| Crystal | Space group | Case | Theory | Remark | Result |
|---|---|---|---|---|---|
| ordered Si₁.₅Ge₁.₅N₄ | No. 6 | -1.2% biaxial strain in the (001) plane | PET-OMat-S (machine-learned potential) | - | E_strain 4.203 meV/atom; mean biaxial stress (tension positive) -4.842 GPa |
| orthorhombic dinickel germanide | - | +6.75% shear strain between [010] and [001] | DFT-PBE | - | E_strain 5.802 meV/atom; shear stress σ_s 2.422 GPa |
| rock-salt LaSb | Fm-3m | +1% biaxial strain in the (001) plane | vdW-DF2 | - | E_strain 2.814 meV/atom; mean biaxial stress (tension positive) 1.092 GPa |
| LuNbO₈Si₂ | No. 119 | -1.5% biaxial strain in the (001) plane | DFT-PBEsol | - | E_strain 6.640 meV/atom; mean biaxial stress (tension positive) -6.388 GPa |
| copper aluminium ditelluride (CuAlTe₂) | - | free-standing 2D crystal, +1.5% uniaxial strain in its plane, at right angles to a shortest lattice vector | optB88-vdW | - | E_strain 1.202 meV/atom; 2D uniaxial stress σ (positive in tension) 0.750 N/m |
| rock-salt LiBr | Fm-3m | +3.6% shear strain between [001] and [110] | DFT-PBE | - | E_strain 1.627 meV/atom; shear stress σ_s 0.693 GPa |
| Cd₄SSe₂Te | No. 156 | -0.75% biaxial strain in the (0001) plane | Stillinger-Weber (force field) | - | E_strain 1.026 meV/atom; mean biaxial stress (tension positive) -0.778 GPa |
| GeHf₂O₈Si | No. 82 | +3% uniaxial strain along [100], other dimensions held | MACE-MPA-0 (machine-learned potential) | - | E_strain 11.37 meV/atom; σ (uniaxial, tension positive) 11.60 GPa |
| Fe₃RuSi₄ | No. 146 | +1% biaxial strain in the (0001) plane, other dimensions held | DFT-PBE | - | E_strain 3.481 meV/atom; mean biaxial stress (tension positive) 4.859 GPa |
| Ni₅Pd₃ | No. 6 | +2.4% biaxial strain in the (001) plane, other dimensions held | MEAM (force field) | - | E_strain 18.70 meV/atom; mean biaxial stress (tension positive) 9.163 GPa |
| lanthanum yttriate (LaYO₃) | No. 156 | +1% uniaxial strain along [11-20] | DFT-PBEsol | - | E_strain 0.264 meV/atom; σ (uniaxial, tension positive) 0.646 GPa |
| Ge₂SSe₃Sn₂ | No. 6 | +2.4% uniaxial strain along [100] | rev-vdW-DF2 | - | E_strain 0.805 meV/atom; σ (uniaxial, tension positive) 0.469 GPa |
| ordered W₀.₅Mo₀.₅ | No. 67 | +1.6% biaxial strain in the (001) plane | SevenNet-0 (machine-learned potential) | - | E_strain 3.358 meV/atom; mean biaxial stress (tension positive) 1.763 GPa |
| Al₂GaIn₂P₅ | No. 160 | +3.6% uniaxial strain along [1-100], other dimensions held | DFT-PBEsol | - | E_strain 11.84 meV/atom; σ (uniaxial, tension positive) 4.620 GPa |
| cinnabar-type cadmium(II) telluride | - | +1.5% biaxial strain in the (0001) plane | PBE+D3(BJ) | - | E_strain 1.691 meV/atom; mean biaxial stress (tension positive) 0.609 GPa |
| AuMn₃Zn₂ | No. 65 | -0.8% uniaxial strain along [001] | MACE-MPA-0 (machine-learned potential) | - | E_strain 0.163 meV/atom; σ (uniaxial, tension positive) -0.429 GPa |
| lanthanum pyrosilicate (La₂Si₂O₇) | No. 227 | -0.8% uniaxial strain along [001] | DFT-PBE | - | E_strain 0.482 meV/atom; σ (uniaxial, tension positive) -1.692 GPa |
| 8H-SiC | P63mc | +3% biaxial strain in the (10-10) plane | PET-OMat-S (machine-learned potential) | - | E_strain 28.96 meV/atom; mean biaxial stress (tension positive) 14.01 GPa |
| ordered Ge₀.₇₅Si₀.₂₅ | No. 156 | +3.6% shear strain between [1-100] and [0001] | DFT-PBE | - | E_strain 3.657 meV/atom; shear stress σ_s 1.426 GPa |
| ordered Ta₀.₂₅Nb₀.₇₅C | No. 65 | +1% biaxial strain in the (001) plane | MACE-MPA-0 (machine-learned potential) | - | E_strain 4.392 meV/atom; mean biaxial stress (tension positive) 6.088 GPa |
| SiO2 | P6222 | +1.5% uniaxial strain along [1-100] | CHGNet 0.3.0 (machine-learned potential) | - | E_strain 1.044 meV/atom; σ (uniaxial, tension positive) 1.592 GPa |
| MoNbSe₈W₂ | No. 44 | +2.25% biaxial strain in the (010) plane, other dimensions held | PBE+D3(BJ) | - | E_strain 13.01 meV/atom; mean biaxial stress (tension positive) 4.563 GPa |
| WMo3S7Te | P3m1 | -1% biaxial strain in the (0001) plane | GFN1-xTB (tight binding) | - | E_strain 2.200 meV/atom; mean biaxial stress (tension positive) -2.052 GPa |
| WMoTe4 | P-6m2 | +1.2% shear strain between [1-100] and [0001] | rev-vdW-DF2 | - | E_strain 0.241 meV/atom; shear stress σ_s 0.253 GPa |
| Ge₂HfO₈Ti | No. 25 | +3% uniaxial strain along [010] | PBE+D3(BJ) | - | E_strain 5.098 meV/atom; σ (uniaxial, tension positive) 5.101 GPa; directional harmonic mean hole mass ⟨1/m_h*⟩⁻¹ 3.594 m_0 |
| ordered W₀.₁₂₅Mo₀.₈₇₅N | No. 156 | +1% biaxial strain in the (0001) plane, other dimensions held | MACE-MPA-0 (machine-learned potential) | - | E_strain 4.351 meV/atom; mean biaxial stress (tension positive) 6.814 GPa |
| Cu₂InO₄Sc | No. 164 | -3% biaxial strain in the (0001) plane | DFT-PBEsol | - | E_strain 18.29 meV/atom |
| O₅RuW | No. 38 | +1.5% biaxial strain in the (100) plane, other dimensions held | WC | doubtful: it includes the strain energy of another functional's geometry | E_strain 4.151 meV/atom |
| NbReS₂Se₂ | No. 160 | +2% biaxial strain in the (0001) plane | PBE+D3(BJ) | - | E_strain 9.160 meV/atom; mean biaxial stress (tension positive) 3.877 GPa |
| CoZn | No. 187 | +2.25% biaxial strain in the (0001) plane | CHGNet 0.3.0 (machine-learned potential) | - | E_strain 8.147 meV/atom; mean biaxial stress (tension positive) 4.293 GPa |
| molybdenum monophosphide (MoP) | No. 194 | -3% uniaxial strain along [1-100] | DFT-PBEsol | - | E_strain 11.59 meV/atom; σ (uniaxial, tension positive) -8.800 GPa |
| Ag₅O₆Pb₂ | No. 162 | -0.5% biaxial strain in the (11-20) plane | PET-OMat-S (machine-learned potential) | - | E_strain 0.312 meV/atom; mean biaxial stress (tension positive) -0.637 GPa |